Simulation summary

Compound & Space group & Case & Method & Remark & Energy of substitution [eV] \\
\hline
Ag$_{3}$Cu & P4/nmm & $\mathrm{Zn_{Ag}}$ (site 3 of 3), 1 in every 24 substituted & DFT (r2SCAN) & - & -0.23 \\
Co$_{3}$Si & P6$_{3}$/mmc & $\mathrm{Sb_{Co}}$, 1 in every 18 substituted & BEEF-vdW & - & 1.95 \\
half-Heusler TiPtGe & F-43m & Br substituting for Ge, 1 in 8 & DFT (PBEsol) & - & 3.44 \\
Ti$_{3}$Nb$_{2}$C$_{2}$N$_{3}$ & I4/mmm & $\mathrm{P_{N}}$ (next to 2 Nb and 4 Ti), 1 in every 15 substituted & SevenNet-l3i5 (machine-learned potential) & - & 1.77 \\
Ca$_{4}$MgIn$_{3}$ & R$\bar{3}$m & $\mathrm{Ga_{In}}$ (14-fold site), 1 in every 12 substituted & r2SCAN+D3(BJ) & - & 0.31 \\
M-fergusonite LuNbO$_{4}$ & - & $\mathrm{Mn_{Nb}}$, 1 in every 4 substituted & DFT (r2SCAN) & doubtful: two programs disagree under PBEsol & 5.30 \\
rhombohedral Sb & R$\bar{3}$m & $\mathrm{Al_{Sb}}$, 1 in every 32 substituted & DFT (PBEsol) & - & 0.36 \\
Ba$_{5}$Sr$_{5}$Mg$_{2}$ & C2/m & $\mathrm{Na_{Sr}}$ (13-fold site), 1 in every 15 substituted & hybrid DFT (HSE06) & - & 0.17 \\
triclinic BiTaO$_{4}$ & - & $\mathrm{Zr_{Bi}}$ (site 2 of 2), 1 in every 4 substituted & MACE-MPA-0+D3(BJ) (machine-learned potential) & - & -4.51 \\
MgZnAl4O8 & R3m & N substituting for O (next to 2 Al, 1 Mg and 1 Zn), 1 in 16 & MS0 & doubtful: it includes the strain energy of another functional's geometry & 5.37 \\
MnTe$_{2}$ & P$\bar{3}$m1 & $\mathrm{Ga_{Mn}}$, 1 in every 9 substituted & r2SCAN+rVV10 & - & 1.13 \\
Mg$_{2}$CuGaSe$_{4}$ & I$\bar{4}$2m & $\mathrm{I_{Se}}$, 1 in every 20 substituted & hybrid DFT (HSE06) & - & 1.80 \\
Sr$_{2}$Ni$_{3}$AuSb$_{4}$ & C222 & $\mathrm{Si_{Sb}}$ (site 1 of 3), 1 in every 12 substituted & hybrid DFT (HSE06) & - & 0.31 \\
La$_{4}$Ni$_{3}$O$_{8}$ & Fmmm & $\mathrm{Ir_{Ni}}$ (site 1 of 2), 1 in every 6 substituted & DFT (PBEsol) & doubtful & 1.60 \\
SC16 GaAs & - & $\mathrm{Mg_{Ga}}$, 1 in every 16 substituted & hybrid DFT (HSE06) & doubtful: it includes the strain energy of another functional's geometry & 0.05 \\
Ag₂AlTe₄Zn & I4̄, #82 & Ge_Al defect, site fraction 1/4 & hybrid DFT (HSE06) & - & 0.62 \\
HfZr2MoC4 & P-1 & N substituting for C (next to 2 Hf, 1 Mo and 3 Zr), 1 in 16 & DFT (PBEsol) & - & -1.97 \\
Ga$_{2}$Al$_{4}$As$_{5}$Sb & Cm & $\mathrm{Si_{As}}$ (site 2 of 5), 1 in every 15 substituted & DFT (LDA) & doubtful: it includes the strain energy of another functional's geometry & 1.72 \\
In6TeS3Se2 & P3m1 & P substituting for S (site 2 of 3), 1 in 9 & vdW-DF2 & doubtful: it includes the strain energy of another functional's geometry & 1.61 \\
pyrite-type PdN$_{2}$ & - & $\mathrm{Sn_{Pd}}$, 1 in every 16 substituted & optB88-vdW & doubtful: it includes the strain energy of another functional's geometry & 1.01 \\
RbSe & P31m & $\mathrm{Cs_{Rb}}$ (site 1 of 2), 1 in every 18 substituted & DFT (PBEsol) & - & -0.04 \\
Ti$_{2}$Ru$_{3}$IrAl$_{2}$ & P4/mmm & $\mathrm{Co_{Ru}}$ (next to 4 Al and 4 Ti), 1 in every 12 substituted & DFT (PBEsol) & - & 0.31 \\
Ga2AlN2P & P3m1 & Sn substituting for Ga (next to 4 N), 1 in 8 & DFT (r2SCAN) & - & 2.35 \\
Hf$_{4}$InSn & P4/mcc & $\mathrm{Ta_{Hf}}$, 1 in every 16 substituted & r2SCAN+rVV10 & doubtful: it includes the strain energy of another functional's geometry & 0.66 \\